Computed values

- uncovered (111) face of iridium, surface Ir atom (bonded to 9 Ir, and to Cl and Al of the adsorbate; 0.1 Å above the adsorbate-free surface's top heavy atom) beside the adsorbed product of the step AlCl3 → AlCl2* + Cl*, surface concentration Γ = 0.98 nm⁻²: r2SCAN on r2SCAN+rVV10 geometries (remark: the product may have lower forms) ground-state partial charge on Ir from Bader analysis 0.05 e, atoms-in-molecules (AIM) charge on Ir with the core vacancy present and its charge counted -0.10 e